Computed values

crystal & symmetry & functional & result \\
\hline
La2TeS2 & No. 71 & r2SCAN+rVV10 & shortest La–S distance 2.86 angstrom; shortest La–Te distance 3.24 angstrom \\
ZnZr2La & No. 99 & r2SCAN & shortest Zr–Zn distance 2.91 angstrom; first-neighbor distance r(Zr–Zr) 3.13 angstrom; shortest La–Zn distance 3.24 angstrom \\
GaPd5Y6 & No. 65 & r2SCAN & shortest Y–Pd distance 2.95 angstrom; shortest Y–Ga distance 3.06 angstrom \\
Al2Pd2Sr3 & No. 57 & r2SCAN & shortest Pd–Al distance 2.62 angstrom; shortest Sr–Pd distance 3.10 angstrom; shortest Sr–Al distance 3.15 angstrom \\
Ga2AgPtSr & No. 129 & r2SCAN & shortest Pt–Ga distance 2.49 angstrom; shortest Ag–Ga distance 2.66 angstrom; shortest Sr–Ga distance 3.37 angstrom \\
AgCu4Y5 & No. 123 & r2SCAN & shortest Y–Cu distance 2.99 angstrom; shortest Y–Ag distance 3.12 angstrom \\
Ga4IrNi2Sr & No. 166 & r2SCAN & shortest Ni–Ga distance 2.44 angstrom; shortest Ir–Ga distance 2.57 angstrom; shortest Sr–Ga distance 3.20 angstrom \\
Na2C2O4N8·3H2O & No. 5 & r2SCAN & shortest O–H distance 0.97 angstrom; shortest O–N distance 1.25 angstrom; first-neighbor distance r(N–N) 1.29 angstrom; shortest C–N distance 1.34 angstrom; shortest Na–O distance 2.35 angstrom \\